We ran transition-state theory on PBEsol on a single Co adatom on the Mo(110) surface alloy with 25 at.% Mn in the outermost layer (remark: not checked against measurements; the added element's arrangement is assumed; the prefactor is assumed, and may be tenfold off) and found that its rate constant kex(25 °C) per path for exchange with a surface atom is 0.00042 s⁻¹, its rate constant kex(100 °C) per path for exchange with a surface atom is 0.62 s⁻¹, its rate constant kex(250 °C) per path for exchange with a surface atom is 2600 s⁻¹ and its rate constant kex(400 °C) per path for exchange with a surface atom is 260000 s⁻¹.

We ran transition-state theory on r²SCAN+rVV10 on a single Co adatom on the Cu(100) surface alloy with 25 at.% Ag in the outermost layer (remark: not checked against measurements; the added element's arrangement is assumed; the prefactor is assumed, and may be tenfold off) and found that its rate constant kex(25 °C) per path for exchange with a surface atom is 1200 s⁻¹, its rate constant kex(100 °C) per path for exchange with a surface atom is 110000 s⁻¹, its rate constant kex(250 °C) per path for exchange with a surface atom is 2.1e+07 s⁻¹ and its rate constant kex(400 °C) per path for exchange with a surface atom is 3.9e+08 s⁻¹.

We ran transition-state theory on r²SCAN+rVV10 on one adsorbed Ti atom on an Al(100) substrate (remark: this method missed its lab check on barriers; functionals disagree on its spin; the prefactor is assumed, and may be tenfold off) and found that its rate constant kex(25 °C) per path for exchange with a surface atom is 290000 s⁻¹, its rate constant kex(100 °C) per path for exchange with a surface atom is 7.9e+06 s⁻¹, its rate constant kex(250 °C) per path for exchange with a surface atom is 3.4e+08 s⁻¹ and its rate constant kex(400 °C) per path for exchange with a surface atom is 2.8e+09 s⁻¹.

We ran transition-state theory on r²SCAN+rVV10 with PBEsol's prefactor on one adsorbed Al atom on an Ir(110) substrate (remark: this method missed its lab check on barriers; the program warned about an electronic state; the slab's magnetism may be an artefact; the prefactor is assumed, and may be tenfold off) and found that its rate constant kex(25 °C) per path for exchange with a surface atom is 0.00024 s⁻¹, its rate constant kex(100 °C) per path for exchange with a surface atom is 0.41 s⁻¹, its rate constant kex(250 °C) per path for exchange with a surface atom is 2000 s⁻¹ and its rate constant kex(400 °C) per path for exchange with a surface atom is 210000 s⁻¹.

We ran transition-state theory on r²SCAN+rVV10 with RPBE's prefactor on one adsorbed Ti atom on an Fe(100) substrate (remark: this method missed its lab check on barriers; functionals disagree on its spin; the prefactor is assumed, and may be tenfold off) and found that its rate constant kex(25 °C) per path for exchange with a surface atom is 8.6e-06 s⁻¹, its rate constant kex(100 °C) per path for exchange with a surface atom is 0.032 s⁻¹, its rate constant kex(250 °C) per path for exchange with a surface atom is 380 s⁻¹ and its rate constant kex(400 °C) per path for exchange with a surface atom is 69000 s⁻¹.

When one adsorbed Bi atom on an Pd(100) substrate is calculated with transition-state theory on r²SCAN+rVV10 with PBEsol's prefactor (remark: this method missed its lab check on barriers; the slab's magnetism may be an artefact; the prefactor is assumed, and may be tenfold off), the rate constant kex(25 °C) per path for exchange with a surface atom is 1.8e-08 s⁻¹, the rate constant kex(100 °C) per path for exchange with a surface atom is 0.00019 s⁻¹, the rate constant kex(250 °C) per path for exchange with a surface atom is 7.6 s⁻¹ and the rate constant kex(400 °C) per path for exchange with a surface atom is 2700 s⁻¹.

We ran transition-state theory on PBEsol with r²SCAN+rVV10's prefactor on one adsorbed Ag atom on an Pt(100) substrate (remark: the same calculation in r2SCAN+rVV10 missed its lab check on barriers; the prefactor is assumed, and may be tenfold off) and found that its rate constant kex(25 °C) per path for exchange with a surface atom is 2e-05 s⁻¹, its rate constant kex(100 °C) per path for exchange with a surface atom is 0.054 s⁻¹, its rate constant kex(250 °C) per path for exchange with a surface atom is 450 s⁻¹ and its rate constant kex(400 °C) per path for exchange with a surface atom is 66000 s⁻¹.